Calculated properties

At the HSE level, Sn3Ge3SeS3Te2 (space group Cm) (remark: doubtful: it includes the strain energy of another functional's geometry) shows an excess enthalpy over a mechanical mixture of Cm Sn3Ge3Se4Te2 and Cm Sn3Ge3S4Te2 of 7.255 meV per atom.